Computed values

(-111)-oriented monoclinic HfO2 after surface hydroxylation (2.3 × 10¹⁴ terminal and 2.3 × 10¹⁴ bridging OH groups/cm²), N atom (in C8H21HfN2O; bonded to 2 C and Hf) of the adsorbed product of the step O-Hf(NEt2)3* + H2O → O-Hf(NEt2)2(OH)* + HNEt2 (earlier: Hf(NEt2)4 binds at O-H and loses NEt2 as HNEt2), areal coverage of 0.76 per square nanometer | PBEsol ΔSCF on r2SCAN+rVV10 geometries (remark: not checked against measurements; the product may have lower forms) | core-level N 1s binding-energy shift (relative to N bonded to 2 C and Hf in gaseous Hf(NEt2)4) 0.01 eV
bare Mo(110), band of the skeletal bend at O bonded to C and two Mo (mixed with the Mo-O stretch of O bonded to C and two Mo; one mode per cell) at the reacting site after the step OMe* → H2C=O* + H* (earlier: OMe is adsorbed alone), 1.1 nm² cell | GGA-PBEsol (remark: not checked against measurements; the product may have lower forms) | infrared intensity (per cell, field normal to the surface) 0.8 km/mol
MoO2Cl2 adsorbed on fluorinated monoclinic ZrO2(001), with 7.5 bridging F per nm², coverage 0.93 per nm², intact | ωB97M-V//r2SCAN+rVV10 (remark: not checked against measurements) | adsorption energy (negative if bound) -2.10 eV
α-cristobalite SiO2(101) with 4.9 single silanols per nm², reaction O-Si(OEt)3* + N2H4 → O-Si(OEt)2(NHNH2)* + EtOH (co-reactant's ligand exchange; following O-H* + Si(OEt)4 → O-Si(OEt)3* + EtOH; the grafted Si is bonded to one O of the surface), 1.63 nm² cell | transition-state theory on rev-vdW-DF2//r2SCAN+rVV10 (remark: r2SCAN+rVV10 missed its lab check on barriers; a higher saddle may lie on the way; the products lie above the transition state) | log10 of the rate constant of crossing the barrier in s⁻¹ (from the adsorbed state, 300 °C) 1.2 | log10 of the rate constant of crossing the barrier in s⁻¹ (from the adsorbed state, 400 °C) 2.7
bare Ru(0001), band of the skeletal bend at CH bonded to two C and Ru (mixed with the bend of CH bonded to two C and Ru; the 2nd highest in wavenumber of 4 such; one mode per cell) at the reacting site after the step RuCp2 → C10H9Ru* + H* (RuCp2 dissociates at a C-H bond of a ring), 1.0 nm² cell | r2SCAN+rVV10 (remark: the product may have lower forms) | share of the named motion in the band 20 %
ZnTe [F-43m], interstitial Na at the Te core of the 30° Shockley partial, Burgers vector 1/6⟨112⟩, line along ⟨110⟩, glide plane (111), lowest core structure found, one defect per 17.3 Å of line | r²SCAN | distance from Na to its nearest atom (at the core, charge +1) 2.98 Å | Löwdin charge of Na (at the core, charge +1) 0.58 e | distance of its best site from the core's centre (charge +1) 2.8 Å | excess Voronoi volume of its best site in the clean core (charge +1) 1.4 %
m-HfO2 (space group P21/c) with substitutional V at 12.5% of cation sites and N at 6.25% of anion sites, fully relaxed, single Hf28V4O60N4 SQS | r2SCAN+rVV10 (remark: not checked against measurements) | Hill bulk modulus 170 GPa | Hill shear modulus 81 GPa
reaction [Cr(C4H4O6)(H2O)4]⁺ ⇌ [Cr(C4H3O6)(H2O)3] + H2O + H⁺ in aqueous solution, ligand, in any protonation state: L-tartrate | PBE0-D3(BJ)/SMD//B3LYP-D4 with 12 explicit outer waters (remark: the same calculation in ωB97M-V/SMD missed its lab check; the method's mean absolute error on like measurements is 2.2 log units) | pKa at 25 °C 1.3
reaction Rh(MeCp)(chd)* → Rh(chd)* + (MeCp)* on Rh(111) precovered with 7.6 O per nm², 1.57 nm² cell, chd: 1,3-cyclohexadiene | optB88-vdW//rev-vdW-DF2 (remark: the same calculation in rev-vdW-DF2 missed its lab check on clean surfaces' barriers; the layer has a lower arrangement that the search missed; the search may have missed a lower arrangement of the layer; any barrier to entering the layer is left out) | energy of the transition state relative to the gas-phase reactant -0.46 eV
4H-SiC(0001) surface with each topmost Si atom terminated by one H atom, etch step (*C)SiF3 + HF(g) → *CH + SiF4(g) (HF breaking the last Si-C back bond; once the site has reacted with 2 HF), 0.98 nm² slab model | HSE06-D3(BJ)//r2SCAN+rVV10 (remark: r2SCAN+rVV10 missed its lab check on barriers; a higher saddle may lie on the way; may include the relief of strain in an etched pit; on the hexagonally stacked one of this polytype's two terraces; other bonds change too; the saddle covers only a later part of the step; the saddle covers only part of the step) | reverse barrier (from the adsorbed products) 4.85 eV
clean TiN(100), Hf atom (bonded to 10 C and 2 Cl) of intact adsorbed HfCp2Cl2, areal coverage of 0.86 per square nanometer | r2SCAN on r2SCAN+rVV10 geometries (remark: a charge-transfer final state, so the main line may lie higher) | Bader charge of Hf (with the core hole, counting its charge) 1.73 e | adsorbate's gain of Bader electrons with the core hole (which overstates the charge transfer) 1.14
V_O + N near the GeO2/Ge(001) interface, at a depth of 0.4 Å in amorphous GeO2 from interface 1 | HSE (remark: one site in one model; not checked against measurements) | passivation reaction energy (negative if exothermic) exchanging atoms with N2 molecules (Fermi level at mid-gap of Ge) 0.60 eV | passivation reaction energy (negative if exothermic) from NH3, releasing 3/2 H2 (Fermi level at mid-gap of Ge) 1.71 eV